Calculated properties

Calculations on Ag2CuSn (P21/m) with PBE yield a theoretical band-gap energy of 0.00 eV.

Calculations on a neutral v(Te) center (site 4 of 4) in Mo2SSeTe2 (Cm) (24-atom supercell, referenced to the pure elements) with PBE (remark: doubtful: it includes the strain energy of another functional's geometry) yield a ΔEf of 2.55 eV.

Calculations on the (10-10) surface plane of Ga3AlIn2N6 (P31m) (9.9 Å thin film) with optB88-vdW yield an ionisation energy of 5.55 eV.

With PET-OMat-S+D3(BJ) (machine-learned potential), we obtain for the (11-20) surface plane of HgZnS2 (P3m1) (7.9 Å thin film) a surface energy γ of 0.39 J/m².

With WC, we obtain for the (110) surface plane of B2 HfRu (11.3 Å thin film) an electronic DOS in a window of about ±0.2 eV centered on the Fermi energy of 0.602 states/eV per atom.

With r2SCAN, we obtain for a neutral C vacancy in K2CaC2O6 (R-3m) (33-atom cell, from the pure elements) a ΔEf of 7.89 eV.

Calculations on a sheet of Sc3Sb3SeS2Te6 with PBEsol (remark: doubtful) yield an ionisation energy of 4.20 eV.

With PBEsol, we obtain for TaWGe4 (Cmmm) a ΔHf of -0.17 eV/atom.

With r2SCAN, we obtain for Ni3Sn3Bi (Cm) a ΔHf of -0.10 eV/atom.

Calculations on Ti2WNbSi4 (Pmm2) with r2SCAN yield a volume per atom of 15.0 Å^3/atom.

Calculations on a neutral v(Ge) center in Si4C3Ge (P-43m) (64-atom supercell, referenced to the pure elements) with PBE (remark: doubtful) yield a ΔEf of 0.34 eV.

With PBEsol, we obtain for CdZn2SSe2 (Cm) (remark: doubtful: it includes the strain energy of another functional's geometry) a ΔHf of -0.65 eV/atom.

With LDA, we obtain for LaNi2Ge2 (I4/mmm) an electronic DOS in a window of about ±0.4 eV centered on the Fermi energy of 0.746 states/eV per atom.

With r2SCAN, we obtain for the (11-20) surface plane of HgZnTe2 (R3m) (11.1 Å thin film) a CBM depth below vacuum of 4.04 eV.

Calculations on a neutral v(Hf) center in HfZr2N3 (P-3m1) (36-atom host supercell) with PBE yield an average outward relaxation of the first-neighbor shell around the defect of 0.116 Å and a largest displacement of a host atom of 0.117 Å.

Calculations on the (100) surface plane of CdSn2O3 (C2/m) (4.6 Å thin film) with PBE yield a surface energy γ of 0.57 J/m².

With PBEsol, we obtain for a Pb(Li) center in ferroelectric LiTaO3 (substituted fraction x = 1/8) a cell length a of 5.295 Å, a lattice parameter c of 13.76 Å, a ⟨dNN⟩ (dopant site, 6-fold coordination) of 2.514 Å and a change in average atomic volume of 5.852 %.

Calculations on the (10-11) surface plane of Hf2P2S (P-3m1) (6.2 Å thin film) with PBE yield a CBM depth below vacuum of 3.33 eV.

Calculations on a neutral H interstitial in TiTaAl4 (Amm2) (36-atom cell) with PBE yield an electronic DOS in a window of about ±0.4 eV centered on the Fermi energy of 0.445 states/eV per atom.

Calculations on the (100) surface plane of CdMnS2 (Pmn21) (4.1 Å thin film) with PBE yield an average nearest-neighbor distance of 2.376 Å, a z_max − z_min of the slab's atomic positions of 2.450 Å and a smallest interatomic separation of 2.336 Å.

With PET-OMat-S (machine-learned potential), we obtain for a neutral v(Nb) center in A15 Nb3Ge (Pm-3n) (in the germanium-rich limit, using a cell of 32 atoms) a ΔEf of 1.54 eV.

Calculations on VCoAg (Imm2) with LDA (remark: doubtful) yield an electronic DOS in a window of about ±0.2 eV centered on the Fermi energy of 1.040 states/eV per atom and an average Fermi velocity of 1.784 10⁵ m/s.

Calculations on the (110) surface plane of zinc-blende SiGe (F-43m) (21.8-Å-thick slab passivated with hydrogen) with r2SCAN yield a nucleus-to-nucleus film thickness excluding hydrogen atoms of 19.55 Å and a d_min (non-H atoms only) of 2.383 Å.

With optB88-vdW, we obtain for LiGaCl4 (C2/m) a theoretical min. direct gap of 3.093 eV.

Calculations on a W(Ta) center (site 1 of 3) in Zr2Ta5C7 (P-1) (substituted fraction x = 1/10) with PBE+rVV10L (remark: doubtful: it includes the strain energy of another functional's geometry) yield a ΔE_sub of 1.69 eV.

Calculations on RuNiSi2 (P4/mmm) with PBEsol yield a stiffness matrix element C13 of 182.9 GPa, a stiffness matrix element C33 of 363.8 GPa, a stiffness matrix element C44 of 87.67 GPa, a Poisson's ratio (Voigt–Reuss–Hill average) of 0.348, a speed of sound (longitudinal, polycrystalline) of 6.726 km s⁻¹ and a polycrystalline transverse sound velocity of 3.251 km s⁻¹.

Calculations on the (10-10) surface plane of 1T-PtTe2 (10.5 Å thin film) with PBE yield an electronic DOS in a window of about ±0.2 eV centered on the Fermi energy of 0.340 states/eV per atom.

With HSE06, we obtain for Mo2STe3 (P3m1) a theoretical largest gap near EF of 0.700 eV and a theoretical E_LUMO − E_HOMO of 0.700 eV.

With SevenNet-l3i5 (machine-learned potential), we obtain for ScTaRuFe (P4mm) a stiffness matrix element C44 of 44.66 GPa, a Poisson's ratio (Voigt–Reuss–Hill average) of 0.352, a speed of sound (longitudinal, polycrystalline) of 4.380 km s⁻¹, a polycrystalline transverse sound velocity of 2.094 km s⁻¹ and a θD from the mean sound velocity of 281.2 K.

Calculations on a (010) film of Fe2Co (slab thickness ca. 8 Å, Miller indices {110} referred to the underlying cubic lattice) with r2SCAN yield an electronic DOS in a window of about ±0.2 eV centered on the Fermi energy of 0.556 states/eV per atom, a spin polarization near EF of -59.26 % and a maximum local spin moment of 2.950 Bohr magnetons.

Calculations on the (0001) surface of InCu3O2 (R-3m) (13.1 Å film) with PBE yield a surface energy γ of 0.06 J/m².

With r2SCAN, we obtain for CdHg3Te4 (Pmm2) a cell length a of 4.646 Å, a lattice parameter b of 18.59 Å and a lattice parameter c of 6.566 Å.